At the DFT (PBE) level, Sn<sub>2</sub>GePb (#25) shows a ΔE<sub>f</sub> of 0.12 eV atom⁻¹. According to DFT (PBEsol), Ba<sub>2</sub>ZrTiO<sub>6</sub> (#225) has a ΔE<sub>f</sub> of -3.31 eV atom⁻¹. According to DFT-LDA, HfSiC<sub>2</sub> (#156) (remark: doubtful: it includes the strain energy of another functional's geometry) has a ΔE<sub>f</sub> of -0.06 eV atom⁻¹. At the r2SCAN+rVV10 level, Nb<sub>2</sub>VRe (#10) (remark: doubtful: it includes the strain energy of another functional's geometry) shows a ΔE<sub>f</sub> of -0.14 eV atom⁻¹. At the SevenNet-0 (machine-learned potential) level, ScAgF4 (R-3m) shows a ΔE<sub>f</sub> of -2.88 eV atom⁻¹. According to DFT (PBEsol), SnAl5 (C2/m) has a ΔE<sub>f</sub> of 0.08 eV atom⁻¹. According to rev-vdW-DF2, ReMoS<sub>2</sub>Se<sub>2</sub> (#156) has a ΔE<sub>f</sub> of -0.55 eV atom⁻¹. At the DFT-LDA level, BiSbSeTe<sub>2</sub> (#160) shows a ΔE<sub>f</sub> of -0.23 eV atom⁻¹. According to PET-OMAD-S (machine-learned potential), WNbMo2 (P2/m) has a ΔE<sub>f</sub> of -0.05 eV atom⁻¹. At the DFT (PBE) level, ordered HgS<sub>0.5</sub>Te<sub>0.5</sub> (#166) (remark: doubtful: it includes the strain energy of another functional's geometry) shows a ΔE<sub>f</sub> of 0.07 eV atom⁻¹. At the DFT (PBE) level, RuIrPtNi (Pmmm) shows a ΔE<sub>f</sub> of 0.09 eV atom⁻¹. According to rVV10, Ba<sub>2</sub>BiTaO<sub>6</sub> (#25) has a ΔE<sub>f</sub> of -2.64 eV atom⁻¹. According to PW91+SOC, HfSi<sub>2</sub>C<sub>2</sub>Sn (#156) (remark: doubtful: it includes the strain energy of another functional's geometry) has a ΔE<sub>f</sub> of 0.10 eV atom⁻¹. According to DFT (PBE), In8As5Sb3 (Pmm2) (Pmm2 order with 38% unlike pairs) has a ΔE<sub>f</sub> of -0.18 eV atom⁻¹. At the r2SCAN+rVV10 level, Hf5S3Se7 (P3m1) shows a ΔE<sub>f</sub> of -1.65 eV atom⁻¹. At the DFT-LDA level, CdSnSe<sub>2</sub> (#99) (remark: doubtful: it includes the strain energy of another functional's geometry) shows a ΔE<sub>f</sub> of -0.17 eV atom⁻¹. According to DFT (PBE), Zr<sub>2</sub>PtCu (#123) has a ΔE<sub>f</sub> of -0.55 eV atom⁻¹. At the DFT-LDA level, Co<sub>4</sub>InZn (#187) shows a ΔE<sub>f</sub> of 0.24 eV atom⁻¹. According to DFT (PBEsol), Ti2Nb2VN5 (I4mm) has a ΔE<sub>f</sub> of -1.49 eV atom⁻¹. According to DFT (PBE), Ge2Sb2Te5 (P-1) (P-1 order with 50% unlike pairs) (remark: doubtful: it includes the strain energy of another functional's geometry) has a ΔE<sub>f</sub> of -0.06 eV atom⁻¹. When Ge2Sb2Te5 (layered tetradymite-like, P-3m1) is measured, the formation enthalpy is -96.16 kJ/mol (298 K, silver-saturated, extrapolated from 455-505 K, EMF of galvanic cells). According to DFT (PBE), AlGaZnO4 (R3m) has a ΔE<sub>f</sub> of -2.02 eV atom⁻¹. According to DFT (PBEsol), In<sub>6</sub>NP<sub>5</sub> (#21) has a ΔE<sub>f</sub> of -0.14 eV atom⁻¹. At the DFT (PBE) level, CdCu3S2Se2 (P3m1) shows a ΔE<sub>f</sub> of -0.23 eV atom⁻¹. According to DFT (PBEsol), LiCdC12 (P6/mmm) has a ΔE<sub>f</sub> of 0.03 eV atom⁻¹. According to MACE-MPA-0+D3(BJ) (machine-learned potential), CsRbPb2Cl6 (P4/mmm) has a ΔE<sub>f</sub> of -1.69 eV atom⁻¹. According to PBE+U, Gd2Sn2O7 (Fd-3m) has a ΔE<sub>f</sub> of -2.98 eV atom⁻¹. According to DFT (PBE), InScTe<sub>3</sub> (#9) has a ΔE<sub>f</sub> of -0.69 eV atom⁻¹. At the DFT (PBE) level, ordered Mg<sub>0.375</sub>Zn<sub>0.625</sub>O (#156) (P3m1 order with 12% unlike pairs) (remark: doubtful: it includes the strain energy of another functional's geometry) shows a ΔE<sub>f</sub> of -1.83 eV atom⁻¹. According to SevenNet-l3i5 (machine-learned potential), SrSnHf2O6 (P4/mmm) has a ΔE<sub>f</sub> of -2.89 eV atom⁻¹. At the DFT-LDA level, ordered Cd<sub>0.5</sub>Zn<sub>0.5</sub>O (#156) shows a ΔE<sub>f</sub> of -1.46 eV atom⁻¹. According to MACE-MPA-0 (machine-learned potential), HfPbCSn (#156) has a ΔE<sub>f</sub> of 0.66 eV atom⁻¹. According to rSCAN, GaAl<sub>2</sub>N<sub>3</sub> (#156) (P3m1 order with 17% unlike pairs) (remark: doubtful: it includes the strain energy of another functional's geometry) has a ΔE<sub>f</sub> of -1.37 eV atom⁻¹.